Computed values

Hf$_8$Mo [I4/mmm] | r²SCAN | lowest optical phonon frequency at Γ (imaginary shown as negative): -54.96 cm⁻¹
CsRb3P2F10 [Pmm2] | GGA-PBEsol | lowest optical phonon frequency at Γ (imaginary shown as negative): 38.03 cm⁻¹ | one-third of the trace of the high-frequency dielectric tensor: 2.207 | n$_{avg}$ (long-wavelength limit, mean over directions): 1.486